First-principles data

We ran r2SCAN meta-GGA on B2 ScMg (Pm$\bar{3}$m, #221) (+2% uniaxial strain along [110], other dimensions held) and found that its density of states within about 0.2 eV of the Fermi level is 1.081 states/eV per atom, its mean Fermi velocity is 3.576 10⁵ m/s, its energy relative to the unstrained cell is 3.224 meV/atom and its uniaxial stress, positive in tension is 2.197 GPa. We ran DFT (PBE) on Au5Sb (R32) and found that its density is 15.99 g/cm³, its mean distance to the nearest neighbour is 2.929 Å, its lattice constant a is 5.294 Å and its mean distance from the Sb site to its 12 nearest neighbours is 3.015 Å.